{"compound": "(101) surface of α-cristobalite SiO2 with 4.9 Q³ silanols/nm²", "system": "band of the O-H stretch of weakly hydrogen-bonded OH bonded to Si (the lower in wavenumber of 2 such; one mode per cell) at the reacting site before the step O-HfCl3* + NH3 → O-HfCl2(NH2)* + HCl (earlier: HfCl4 binds at O-H and loses Cl as HCl), 1.6 nm² cell", "method": "PBEsol", "remark": "not checked against measurements", "out-of-plane IR intensity per cell [km/mol]": 140}
{"compound": "a-InGaZnO4", "system": "Ga atom (bonded to 4 O; 3.82 Å from the defect) at an O vacancy (charge +2; the missing O was bonded to 3 In and 1 Zn; nearest metals Zn at 1.7 Å, In at 2.2 Å, In at 2.3 Å, Ga at 3.1 Å and Ga at 3.3 Å)", "method": "LAK on r²SCAN geometries", "remark": "such values missed their lab check; a learned potential made the glass; includes a lasting rearrangement of the glass", "⁷¹Ga quadrupolar coupling constant C_Q [MHz]": 9.9}
{"compound": "amorphous indium gallium zinc oxide with an atomic ratio of In:Ga:Zn = 5:1:6", "system": "O atom (bonded to 1 In and 3 Zn; 2.92 Å from the defect) at an O vacancy holding one H (charge +1; as H on metal; the missing O was bonded to 2 In and 2 Zn; nearest metals Zn at 2.0 Å, In at 2.3 Å, Zn at 2.4 Å, In at 2.5 Å and Zn at 2.9 Å)", "method": "HSE06 on r²SCAN geometries", "remark": "such values missed their lab check; a learned potential made the glass", "electric quadrupole coupling constant C_Q of the O-17 nucleus [MHz]": 1.61}
{"compound": "gas-phase dissociative electron attachment e⁻ + Hf(MeCp)2Me(OMe) → Hf(MeCp)2(OMe) + CH3⁻", "method": "B2GP-PLYP-D3(BJ)//ωB97X-D3(BJ)", "remark": "not checked against measurements", "thermodynamic threshold energy at 0 K [eV]": 2.86}